Simulation summary

Formula; Space group; Case; Theory; Remark; Result
ZrIr4Ga3; P4/mmm; -; r²SCAN; -; "magnitude of CQ(Ir) 208 MHz; highest NQR transition frequency for Ir 109 MHz"
Gd2YMg3AgAu2; Amm2; -; r²SCAN; -; "electric field gradient Vzz at Au 20.3 ×10²¹ V/m²; EFG asymmetry parameter η at the Au site 0.07; magnitude of CQ(Au) 269 MHz; highest NQR transition frequency for Au 135 MHz"
Ni7Pt5; C222; -; r2SCAN + SOC; -; "magnetocrystalline anisotropy K 0.43 MJ/m³; magnetic anisotropy energy (MAE) 0.059 meV per magnetic atom; magnetic anisotropy field HK 2.1 T"
Ca5Ag2Au; I4/mcm; 197Au Mössbauer parameters; r²SCAN; -; "quadrupole splitting (QS) at the Au site -1.04 mm/s; electric field gradient Vzz at Au -9.76 ×10²¹ V/m²; EFG asymmetry parameter η at the Au site 0.00"
Ca3InP3; Pnma; electrons; r2SCAN + SOC; -; peak τ-scaled power factor σS²/τ at 300 K under the constraint abs(S) ≥ 100 μV K⁻¹ 5.5 ×10¹⁰ W/(m K² s)
CsZnBP2O8; P-1; calculated at 300 K; r²SCAN; -; "a-axis lattice thermal conductivity 1.6 W m-1 K-1; b-axis lattice thermal conductivity 1.1 W m-1 K-1"
Ca3Pt2Bi3; Cmcm; -; r2SCAN+rVV10; -; "electric field gradient Vzz at Pt 13.5 ×10²¹ V/m²; EFG asymmetry parameter η at the Pt site 0.33"
calcium nickel nitride (CaNiN); P42/mmc; -; HSE06; -; calculated band gap Eg 0.69 eV
La2Co3IrP4; P-4m2; -; r²SCAN; -; "electric field gradient Vzz at Ir -3.73 ×10²¹ V/m²; EFG asymmetry parameter η at the Ir site 0.00"
LaAuGa; Imm2; 197Au Mössbauer parameters; r²SCAN; -; "quadrupole splitting (QS) at the Au site 5.05 mm/s; electric field gradient Vzz at Au 47.6 ×10²¹ V/m²; EFG asymmetry parameter η at the Au site 0.11"
Hf2TiS6; C2/m; -; r2SCAN + SOC; The undoped crystal's own electrons and holes change the coefficient by 10 μV/K or more up to 10¹⁸ per cm³ at 600 K and up to 10¹⁹ at 900 K, and the second set's often at heavier doping and lower temperature too. Those values hang on the gap, and on giving electrons and holes the same relaxation time. r2SCAN usually makes a gap too narrow. HSE06 gives these bands a gap of 1.28 eV; "undoped thermopower at 300 K with ∇T along the direction of best electrical conduction 1093 μV K⁻¹; Seebeck coefficient α without doping (second most conductive axis, T = 300 K) -994 μV K⁻¹"
Ba3Cr2NbO9; P-3m1; -; HSE06; -; largest sphere-integrated Cr moment magnitude 2.46 μB
orthorhombic barium lead oxide; -; positive charge carriers (holes); HSE06 + SOC; -; "Seebeck coefficient (1e+18 cm⁻³ doping, 900 K) -56 μV K⁻¹; Seebeck coefficient (1e+19 cm⁻³ doping, 900 K) 212 μV K⁻¹; Seebeck coefficient (1e+20 cm⁻³ doping, 900 K) 345 μV K⁻¹; Seebeck coefficient (1e+21 cm⁻³ doping, 900 K) 159 μV K⁻¹"
YSc2Pt; Immm; -; r²SCAN; -; "electric field gradient Vzz at Pt -18.1 ×10²¹ V/m²; EFG asymmetry parameter η at the Pt site 0.21"
YIrSn2; Cmcm; -; r²SCAN; -; "electric field gradient Vzz at Ir 12.2 ×10²¹ V/m²; EFG asymmetry parameter η at the Ir site 0.58; magnitude of CQ(Ir) 242 MHz; highest NQR transition frequency for Ir 128 MHz"
Lu3Si5 on N-terminated diamond(001); -; -; r²SCAN; -; interfacial energy 1.89 J m-2